Computed values

HSE06-D3//r2SCAN+rVV10 predicts that GaMe3 adsorbed on α-cristobalite SiO2(101) with 4.9 Cl per nm² (coverage 0.61 per nm², reacted: split into GaC2H6Cl (with Cl from the surface, unbound) and CH3 (on Si), 1 Ga-C bond opened) (remark: not checked against measurements; other products may be lower) has a reactive adsorption energy from the gas (negative if exothermic) of -1.25 eV.

DD-PBE0 on HSE06 geometries predicts that Au on the Zr site in monoclinic zirconium(IV) oxide (P2_1/c, monoclinic) (charge +2, spin 1/2, about C1 symmetry, nucleus: O with 4 Zr at 2.16 to 2.28 Å, 2.54 Å from the atom with the most spin) has an isotropic ¹⁷O hyperfine coupling a of -6.38 MHz, an axial ¹⁷O hyperfine coupling b (A∥ = a + 2b) of -5.41 MHz, a quadrupole coupling eQVzz/h of ¹⁷O of -0.61 MHz and a net spin on the atom (in its Voronoi cell) of 0.029 electrons.

ωB97M-V/SMD//B3LYP-D4 gives the wet-etch step in which HF in water breaks the Y-O bond of the Y2O3 cluster model Y(OH)F(H2O)-OY(OH)2(H2O) (plus 3 explicit H2O, etchant conc. 1 M, route beginning with attachment of the incoming group to the metal) (remark: this method missed its lab check; the metal has fewer neighbors than in many solids, so may react far more easily than its film; the metal may hold too few waters; ωB97M-V's barriers on metals are below measured ones; forms with a further bridge, which can be much lower, were left out) a gas-phase electronic part of the Gibbs energy barrier at 25 °C of 79.3 kJ/mol, a continuum solvation part of the Gibbs energy barrier at 25 °C of -30.8 kJ/mol, a zero-point part of the Gibbs energy barrier at 25 °C of -10.1 kJ/mol, a thermal enthalpy part of the Gibbs energy barrier at 25 °C of -0.2 kJ/mol and an entropic (-TΔS) part of the Gibbs energy barrier at 25 °C of -1.5 kJ/mol.

rev-vdW-DF2 predicts that CH3CO/NiAl(100) (Al-terminated) has a shortest bond from adsorbate C to surface Al of 2.06 Å, a shortest bond from adsorbate O to surface Al of 1.90 Å, a C-H bond length within the adsorbate of 1.10 Å, a C-C bond length within the adsorbate of 1.51 Å and a C-O bond length within the adsorbate of 1.55 Å.